DFT results

H-covered Si(001)-2×1, reaction SiH3CH3(g) + H* → SiH2CH3* + H2(g) (exchange with a surface group; the two bonds swap partners) at a surface Si atom, 2.36 nm² cell / r²SCAN+rVV10 / change in the cell's outward dipole (at the transition state, from the surface before the step): 0.11 e Å / change in the cell's outward dipole (after the step, with any gaseous product gone, from the surface before the step): 0.09 e Å